Simulation summary

According to LAK on r²SCAN geometries, an O atom (bonded to 2 In and 2 Zn; 2.58 Å from the defect) at interstitial H (charge -1; as H on metal; nearest metals Zn at 1.6 Å, Zn at 1.7 Å, Zn at 2.9 Å, In at 2.9 Å and Ga at 3.0 Å) in amorphous In-Ga-Zn-O (In:Ga:Zn = 5:1:3) (remark: such values missed their lab check; a learned potential made the glass; usually not the lowest form at this charge) has an oxygen-17 quadrupolar coupling C_Q of -1.69 MHz. At the r²SCAN with spin–orbit coupling + Boltzmann transport with a constant mean free path level, inverse perovskite Ca₃TlN (r2SCAN structure) (remark: not checked against measurements) shows an orbital contribution to the transverse MR ratio (3-axis avg., B·λ = 100 T·nm) of 0.41 %, an orbital contribution to the transverse MR ratio (3-axis avg., B·λ = 1000 T·nm) of 23 %, a longitudinal Lorentz-force magnetoresistance Δρ/ρ0 (three-axis mean, B × mean free path = 100 T nm) of 0.039 % and a longitudinal Lorentz-force magnetoresistance Δρ/ρ0 (three-axis mean, B × mean free path = 1000 T nm) of 1.5 %.